{"compound": "amorphous In-Ga oxide (In:Ga = 1:2)", "system": "In atom (bonded to 6 O; 3.01 Å from the defect) at interstitial H (charge +1; as a hydroxyl; nearest metals Ga at 2.4 Å, In at 2.8 Å, Ga at 2.8 Å, In at 3.0 Å and Ga at 3.1 Å)", "method": "r²SCAN", "remark": "not checked against measurements; a learned potential made the glass; without the cell's charged background, about 0.2 eV higher per unit of positive charge; with the core hole its sign may differ", "initial-state In 1s core-level binding energy shift relative to the In average in the defect-free film [eV]": 0.21, "initial-state chemical shift of the In 1s XPS binding energy from the same atom's defect-free value [eV]": 0.25}
{"compound": "alpha-Al2O3", "space_group": "R-3c", "system": "Pd on Al's site, charge -2, spin 1/2, about C1 symmetry, nucleus: O with 3 Al at 1.80 to 1.92 Å and 1 Pd at 2.30 Å, 2.3 Å from the atom with the most spin", "method": "DD-PBE0 on HSE06 geometries", "remark": "the sign means little, as η is near 1", "¹⁷O CQ [MHz]": 2.27}
{"compound": "α-cristobalite SiO2(101) with 4.9 single silanols per nm²", "system": "etch step (*O)3Si(CH3) + Cl(g) → (*O)3Si(CH2•) + HCl(g) (Cl• taking H), 1.63 nm² cell", "method": "HSE06-D3(BJ)//r2SCAN+rVV10 with a ωB97M-V cluster correction", "remark": "not checked against measurements; without the halogen atom's spin-orbit coupling", "adsorption energy ΔE_ads of the unreacted species (more negative = more strongly bound) [eV]": -0.08, "energy of the separated products relative to the separated reactants [eV]": 0.10}
{"compound": "BiSbTe3", "space_group": "No. 10", "system": "Mn_i, ordered compound, μi set to the pure elements", "method": "r2SCAN+rVV10 with HSE06 band edges", "remark": "an unsure finite-size correction; a lower state may be missing; not checked against measurements", "defect formation energy with EF halfway between the VBM and CBM [eV]": -0.22, "favoured charge state with the Fermi energy at the middle of the band gap [e]": 2}
{"compound": "chlorine-passivated Si0.5Ge0.5(100)-2×1 surface with a single Cl bonded to every dimer atom", "system": "etch step (*Si)SiCl3 + *Ge-Cl → *Si-*Ge + SiCl4(g), where the two that stay were already bonded before the step (SiCl4 leaving, with a neighbour's Cl; once the site has reacted with 2 Cl2), initial-state bond distances at the Si site: 2.05, 2.05 and 2.06 Å to Cl, 2.46 Å to another Si, with the 2.46 Å bond breaking, surface cell of 1.22 nm²", "method": "HSE06-D3(BJ)//r2SCAN+rVV10 with a ωB97M-V cluster correction", "remark": "r2SCAN+rVV10 missed its lab check on desorption; includes a rearrangement after desorption; includes the strain of a crowded layer; may include the relief of strain in an etched pit; one random arrangement of the alloy", "energy required to desorb the volatile reaction product [eV]": -0.14}
{"compound": "In-Ga-Zn oxide (amorphous, 1:1:2 metal atomic ratio)", "system": "Ga atom (bonded to 4 O; 3.81 Å from the defect) at an O vacancy holding two H (charge +2; as one H on metal and a hydroxyl; the missing O was bonded to 1 Ga and 2 Zn; nearest metals Ga at 1.9 Å, Zn at 2.0 Å, Zn at 2.5 Å, Ga at 3.3 Å and Zn at 3.4 Å)", "method": "r²SCAN", "remark": "not checked against measurements; a learned potential made the glass; without the cell's charged background, about 0.2 eV higher per unit of positive charge; with the core hole its sign may differ", "initial-state Ga 1s core-level binding energy shift relative to the Ga average in the defect-free film [eV]": 0.08, "initial-state chemical shift of the Ga 1s XPS binding energy from the same atom's defect-free value [eV]": 0.11}
{"compound": "TaC", "space_group": "Fm-3m", "system": "free-standing 1.93 nm thick (111) film, 15 atomic layers, both faces Ta-terminated, 300 K, current along [10-1], by projection on atomic spheres", "method": "r²SCAN", "ballistic conductance projected onto layer 7 from the top (Ta), normalised to the total [%]": 11.9, "ballistic conductance projected onto layer 8 from the top (C), normalised to the total [%]": 3.5}
{"compound": "cluster of 2 Bi atoms on freestanding single-layer MoS2 with one S vacancy per 16 top-layer S sites", "system": "lowest-lying isomer found, unreacted with the support", "method": "HSE06+D3(BJ)//r2SCAN+rVV10", "remark": "the same calculation in r2SCAN+rVV10 missed its lab check; the flat form isn't level", "energy released per atom on forming the adsorbed cluster from free gas-phase atoms (positive if exothermic) [eV]": 2.55}
{"compound": "bare Pt(111)", "system": "reaction NMe2* + H* → HNMe2 (ligand's removal by adsorbed hydrogen; following HNMe2 → NMe2* + H*), 1.07 nm² cell", "method": "RPBE//r2SCAN+rVV10", "remark": "not checked against measurements; its electronic state is in doubt", "reaction barrier [eV]": 0.33, "energy barrier of the reverse surface reaction, from adsorbed products [eV]": 1.25, "energetic span δE, max(Ej − Ei) with state j after state i, desorption included [eV]": 0.43}
{"compound": "In-Ga-Zn oxide (amorphous, 1:2:1 metal atomic ratio)", "system": "O atom (bonded to 3 Ga at 1.85 to 1.92 Å), non-defective cell, melt-quench realization 7", "method": "r²SCAN", "remark": "such values missed their lab check; a learned potential made the glass", "NQCC C_Q for ¹⁷O [MHz]": 4.76, "EFG asymmetry parameter η": 0.37}
{"compound": "bare Ru(0001) surface", "system": "band of the rock of CH3 bonded to Si (the lower in wavenumber of 2 such; 3 modes per cell) at the reacting site after the step SiMe3* → SiMe2* + Me* (earlier: SiMe3(NMe2) dissociates at its bond to NMe2), in-plane cell area of 1.0 nm²", "method": "GGA-PBEsol", "remark": "not checked against measurements; the product may have lower forms", "IR intensity per cell from the dynamic dipole normal to the surface [km/mol]": 11}
{"compound": "anatase TiO2 co-doped with 1 In substituting for Ti and 1 interstitial Li per 16 formula units", "system": "stress-free Pm cell, most stable ordering found, in the frame of the ideal anatase cell with a ≤ b", "method": "r2SCAN+rVV10", "remark": "this method missed its lab check; functionals give different space groups; the cell is polar, so this may be a frozen ferroelectric's response", "frequency of the soft mode polarized along a [1/cm]": 58, "ω_soft (E ∥ b) [1/cm]": 25, "soft TO mode frequency for E ∥ c [1/cm]": 315, "fractional soft-mode contribution to ε_ion along a": 0.14, "relative contribution of the soft mode to the lattice dielectric constant along b": 0.82, "fractional soft-mode contribution to ε_ion along c": 0.23}
{"compound": "interfacial Zn at coincident Mo(110)/3C-SiC(111) (Si-terminated)", "system": "substituting on the most compressed Mo site, one solute atom per 0.84 nm², matched at 6:5 surface cells, rotated by 19.5°, SiC strained by 2.3% and 0.2%", "method": "r²SCAN", "remark": "not checked against measurements; an idealized interface, with no sites tried inside the SiC", "segregation energy ΔE_seg from a bulk Mo substitutional site (negative if bound) [eV]": 0.05}
{"compound": "loss of one H atom from adsorbed CH3OH to the Ir(111) surface, leaving CH3O* and H*, at a PF3 precoverage of 2.9 per nm²", "system": "in-plane cell area 1.03 nm²", "method": "r2SCAN+rVV10//rev-vdW-DF2", "remark": "not checked against measurements", "reaction energy at infinite separation of the adsorbed species [eV]": 0.17}
{"compound": "HfZrO4", "space_group": "Pc", "system": "Al on Hf's site next to Si on Hf's site, an ordered alloy, in its lowest form at each charge", "method": "DD-r2SCAN", "remark": "not checked against measurements", "defect relaxation volume in charge state -1 at EF = E_VBM [Å^3]": 1.1, "V_rel (q = -1, EF = CBM) [Å^3]": -1.1, "slope of defect formation energy vs. (001) biaxial tensile strain, charge state -1, Fermi level at VBM [meV/%]": -90, "formation energy change per unit tensile strain under [100] uniaxial stress, q = -1, EF at the valence band maximum [meV/%]": -81}
{"compound": "bare rutile GeO2(110)", "system": "ordered monolayer of the phosphonic acid C6H7O3P (R-PO(OH)2 → RPO3H* + H*, R = phenyl, H* on a surface anion), surface density 4.2 molecules per nm², 3 in each cell", "method": "rev-vdW-DF2", "remark": "this kind of calculation missed its lab check; sensitive to the slab's thickness; not every molecule is bonded to the surface; protons moved, so the layer isn't quite the equation's product", "molecular layer thickness, taken as the vertical distance from the uncoated surface's top atom to the layer's top atom, H not counted [angstrom]": 6.2}